ωB97X-D3(BJ) gives the transition state of the gas-phase ligand metathesis of SiF<sub>4</sub> with GeH<sub>4</sub> yielding SiHF<sub>3</sub> and GeH<sub>3</sub>F (on the S = 0 spin surface) a Si-F distance (breaking bond) of 1.78 Å, a Si-F Mayer bond order (breaking bond) of 0.71, a Ge-H distance (breaking bond) of 1.82 Å, a Ge-H Mayer bond order (breaking bond) of 0.38, a Si-H distance (forming bond) of 1.59 Å and a Si-H Mayer bond order (forming bond) of 0.58.
G0W0@ωB97X-D3(BJ)//ωB97X-D3(BJ) gives gaseous FeCpEt(CO) (name: carbonyl(cyclopentadienyl)(ethyl)iron) (remark: not checked against measurements; a ground state's spin is unsure) a binding energy of occupied level 1 (counted from the highest, with levels of like energy grouped) of 7.2 eV, a binding energy of occupied level 2 (counted from the highest, with levels of like energy grouped) of 7.5 eV, a binding energy of occupied level 3 (counted from the highest, with levels of like energy grouped) of 8.3 eV, a binding energy of occupied level 4 (counted from the highest, with levels of like energy grouped) of 8.3 eV, a binding energy of occupied level 5 (counted from the highest, with levels of like energy grouped) of 9.4 eV and a binding energy of occupied level 6 (counted from the highest, with levels of like energy grouped) of 12.5 eV.
HISS predicts that Zn on Si's site near the interface of amorphous SiO<sub>2</sub> on amorphous InGaZnO<sub>4</sub> (model 2) (d = 1.9 Å from interface 2 into a-SiO<sub>2</sub>, local coordination 4 × O) (remark: one site in one model; a metastable level in HSE06; includes a wider rearrangement of the stack; not converged with the cell's size; the same calculation in HSE06 missed its lab check) has a transition level above valence band of amorphous InGaZnO4 (-1/-2) of 1.89 eV.
RPBE//r2SCAN+rVV10 predicts that the removal of one surface atom as WI2(g) on I-covered W(110) at a coverage of 10.6 I atoms/nm², starting from the clean surface (0.85 nm² slab cell) (remark: not checked against measurements; a rebuilt layer, which a real surface needn't reach; an upper bound) has a removal energy (at the easiest site found, with any ligands taken from the surface) of 1.89 eV.
LAK on r2SCAN geometries gives an O atom (bonded to 1 In, 1 Ga and 2 Zn; 3.62 Å from the defect) at an O vacancy holding one H (charge -1; as H on metal; the missing O was bonded to 1 In and 3 Zn; nearest metals In at 1.6 Å, Zn at 2.0 Å, Zn at 2.0 Å, Zn at 2.2 Å and Zn at 3.1 Å) in a-In–Ga–Zn–O with cation ratio In:Ga:Zn = 2:1:3 (remark: such values missed their lab check; a learned potential made the glass; it may ionize in a larger cell; metals trap two of the electrons, and in HSE06 such forms are almost never as stable as charge +1) a quadrupole coupling C_Q of ¹⁷O of 3.99 MHz.
r2SCAN+rVV10 gives a C atom (bonded to 4 C; one of 2 alike) of intact adsorbed 2,2,6,6-tetramethyl-3,5-heptanedione (enol) on O(2×2)/Ru(0001) surface with hcp-site O at 1/4 ML coverage (0.57 nm⁻² coverage) a shortest bond length C-C of 1.51 Å, a longest bond length C-C of 1.54 Å and a height above the adsorbate-free surface's top heavy atom of 3.2 Å.
HSE06 on r2SCAN geometries predicts that an O atom (bonded to 2 Ga and 1 Zn; 2.71 Å from the defect) at an O vacancy holding one H (charge +1; as H on metal; the missing O was bonded to 3 Ga and 1 Zn; nearest metals Ga at 1.8 Å, Ga at 2.0 Å, Ga at 2.4 Å, Zn at 2.6 Å and Ga at 3.6 Å) in a-In–Ga–Zn–O with cation ratio In:Ga:Zn = 1:4:1 (remark: such values missed their lab check; a learned potential made the glass) has a quadrupole coupling C_Q of ¹⁷O of 5.12 MHz.
rev-vdW-DF2//r2SCAN+rVV10 gives the reaction O-H* + Si2Cl6 → O-Si(SiCl3)Cl2* + HCl (first ligand exchange; SiCl3 = trichlorosilyl) on hydroxylated anatase TiO<sub>2</sub>(001) surface with a terminal OH density of 4.7 nm⁻² (in-plane supercell area 1.28 nm²) (remark: not checked against measurements; other bonds change too) a reaction energy (from the separated reactants to the separated products) of -0.07 eV, a reaction energy (from the separated reactants to the adsorbed products, before desorption) of -0.07 eV and a desorption energy of the gaseous product of 0.00 eV.
r2SCAN+rVV10 predicts that gadolinium-doped HfO<sub>2</sub> in the polar Pca2_1 phase, Gd on 6.25% of cation sites with compensating V_O on 1.56% of O sites (uniform cation-plane-crossing switching path through Pbcm (oxygen crosses), (001) film, ε<sub>biax</sub> = +1%, one quasirandom Hf<sub>30</sub>Gd<sub>2</sub>O<sub>63</sub> cell) (remark: not checked against measurements) has a switching barrier of 163.3 meV per formula unit, an energy of the reversed state relative to the start, with the dopants left in place of 4.2 meV per formula unit and a spontaneous polarization (half the charge switched along c) of 67.9 μC/cm².
LAK on r2SCAN geometries predicts that an O atom (bonded to 4 Zn; 2.82 Å from the defect) at an O vacancy (charge 0; the missing O was bonded to 1 Ga and 2 Zn; nearest metals Zn at 1.6 Å, Zn at 1.6 Å, Ga at 1.6 Å, Zn at 3.2 Å and Zn at 3.4 Å) in non-crystalline Ga-Zn oxide of metal composition Ga:Zn = 1:5 (remark: such values missed their lab check; a learned potential made the glass) has a quadrupole coupling C_Q of ¹⁷O of 2.06 MHz.
rev-vdW-DF2//r2SCAN+rVV10 predicts that the reaction O-Zr(NMe2)2(OH)* + H2O → O-Zr(NMe2)(OH)2* + HNMe2 (co-reactant's ligand exchange; following O-H* + Zr(NMe2)4 → O-Zr(NMe2)3* + HNMe2 and then O-Zr(NMe2)3* + H2O → O-Zr(NMe2)2(OH)* + HNMe2; the grafted Zr is bonded to one O and one OH of the surface) on α-cristobalite SiO<sub>2</sub>(101) with a single-silanol surface concentration of 4.9 × 10¹⁴ cm⁻² (A<sub>cell</sub> = 1.63 nm²) (remark: not checked against measurements) has an adsorption energy before reaction (negative if bound) of -0.78 eV, a reaction energy (from the separated reactants to the separated products) of -0.36 eV, a reaction energy (from the separated reactants to the separated products, at the best site found) of -0.63 eV, a reaction energy (from the separated reactants to the adsorbed products, before desorption) of -1.23 eV and a desorption energy of the gaseous product of 0.87 eV.
transition-state theory with Eckart tunneling on ωB97M-V//ωB97X-D3(BJ) predicts that the gas-phase ligand exchange W((CH3)3CN)2(N(CH3)2)2 + Si2H6 → WH((CH3)3CN)2(N(CH3)2) + CH3N(CH3)SiH2SiH3 (remark: not checked against measurements) has a log10 of the rate constant in cm³ molecule⁻¹ s⁻¹ (100 °C, high-pressure limit) of -23.0, a log10 of the rate constant in cm³ molecule⁻¹ s⁻¹ (200 °C, high-pressure limit) of -21.6, a log10 of the rate constant in cm³ molecule⁻¹ s⁻¹ (300 °C, high-pressure limit) of -20.7 and a log10 of the rate constant in cm³ molecule⁻¹ s⁻¹ (400 °C, high-pressure limit) of -20.0.